DFT results

DFT-r2SCAN gives YLaO₂Te [P4/nmm, no. 129] a net magnetic moment of 0.00 μB per atom.